Calculated properties

1. aqueous cleavage of the Si-O bond of SiF-O at a corner of the cage Si4O6, whose other corners bear H (a cluster model of SiO2) by HF2⁻, microsolvated by 3 extra waters, 1 mol/L etchant, associative route: ωB97M-V/SMD//B3LYP-D4 (remark: this method missed its lab check; the change with temperature is unreliable) Gibbs free energy barrier at 80 °C (largest rise from the reactants or any preceding minimum) 43.6 kJ mol⁻¹, log10 of the Eyring rate constant per bond (s⁻¹) at 80 °C and 1 M etchant 6.4
2. aqueous-phase silicon–nitrogen bond hydrolysis assisted by NH$_{3}$ in silicon nitride modeled as the SiF$_{3}$-NHSiH$_{3}$ cluster, microsolvated by 3 extra waters, 1 mol/L etchant, associative route: ωB97M-V/SMD//B3LYP-D4 (remark: this method missed its lab check; the change with temperature is unreliable; ωB97M-V's Si-N barriers are far below those from measured etch rates) Gibbs free energy barrier at 80 °C (largest rise from the reactants or any preceding minimum) 36.4 kJ mol⁻¹, log10 of the Eyring rate constant per bond (s⁻¹) at 80 °C and 1 M etchant 7.5
3. Si-O bond breaking by acid hydrolysis (H$_{3}$O⁺, aqueous) in the SiF$_{3}$-OSi(OSiH$_{3}$)$_{3}$ cluster model of SiO$_{2}$, microsolvated by 3 extra waters, 1 mol/L etchant, associative route: ωB97M-V/SMD//B3LYP-D4 (remark: this method missed its lab check; the change with temperature is unreliable; probably too high, as the hydronium must stay beside the bond) Gibbs free energy barrier at 80 °C (largest rise from the reactants or any preceding minimum) 77.1 kJ mol⁻¹, log10 of the Eyring rate constant per bond (s⁻¹) at 80 °C and 1 M etchant 1.5, Gibbs free energy barrier at 160 °C (largest rise from the reactants or any preceding minimum) 95.8 kJ mol⁻¹, log10 of the Eyring rate constant per bond (s⁻¹) at 160 °C and 1 M etchant 1.4
4. Si-H bond oxidation by aqueous HO$_{2}$⁻ (SiGe cluster model Si(GeH$_{3}$)(OH)$_{2}$-H), microsolvated by 3 additional H2O, c(etchant) = 1 mol/L, oxidation in multiple steps: ωB97M-V/SMD//B3LYP-D4 (remark: this method missed its lab check; the change with temperature is unreliable) Gibbs free energy barrier at 80 °C (largest rise from the reactants or any preceding minimum) 61.6 kJ mol⁻¹, log10 of the Eyring rate constant per bond (s⁻¹) at 80 °C and 1 M etchant 3.8
5. the aqueous cleavage of the Ti-O bond of Ti(OH)3-OTi(OH)3 (a cluster model of TiO2) by HF2⁻, 3 further explicit waters, etchant at 1 mol/L, a path on which the metal first binds the new group: ωB97M-V/SMD//B3LYP-D4 (remark: this method missed its lab check; the change with temperature is unreliable; the metal has fewer neighbors than in many solids, so may react far more easily than its film; the metal may hold too few waters; ωB97M-V's barriers on metals are below measured ones; forms with a further bridge, which can be much lower, were left out) Gibbs free energy barrier at 80 °C (largest rise from the reactants or any preceding minimum) 51.9 kJ mol⁻¹, log10 of the Eyring rate constant per bond (s⁻¹) at 80 °C and 1 M etchant 5.2
6. the aqueous cleavage of the Ge-Cl bond of Ge(OH)3-Cl by acid hydrolysis with H3O⁺, 3 further explicit waters, etchant at 1 mol/L, associative path: ωB97M-V/SMD//B3LYP-D4 (remark: this method missed its lab check; the change with temperature is unreliable; probably too high, as the hydronium must stay beside the bond) Gibbs free energy barrier at 80 °C (largest rise from the reactants or any preceding minimum) 90.0 kJ mol⁻¹, log10 of the Eyring rate constant per bond (s⁻¹) at 80 °C and 1 M etchant -0.4, Gibbs free energy barrier at 160 °C (largest rise from the reactants or any preceding minimum) 108.3 kJ mol⁻¹, log10 of the Eyring rate constant per bond (s⁻¹) at 160 °C and 1 M etchant -0.1
7. aqueous cleavage of the Sb-O bond of Sb(OH)2-OSb(OH)2 (a cluster model of the native oxide of a III-V compound of Sb) by F⁻, microsolvated by 3 extra waters, 1 mol/L etchant, associative route: ωB97M-V/SMD//B3LYP-D4 (remark: this method missed its lab check; the change with temperature is unreliable) Gibbs free energy barrier at 80 °C (largest rise from the reactants or any preceding minimum) 79.2 kJ mol⁻¹, log10 of the Eyring rate constant per bond (s⁻¹) at 80 °C and 1 M etchant 1.2
8. Si–O bond cleavage in SiF$_{3}$-OGe(OH)$_{3}$ (a cluster model of SiGe oxide) by aqueous OH⁻, microsolvated by 3 extra waters, 1 mol/L etchant, associative route: ωB97M-V/SMD//B3LYP-D4 (remark: this method missed its lab check; the change with temperature is unreliable) Gibbs free energy barrier at 80 °C (largest rise from the reactants or any preceding minimum) 64.5 kJ mol⁻¹, log10 of the Eyring rate constant per bond (s⁻¹) at 80 °C and 1 M etchant 3.3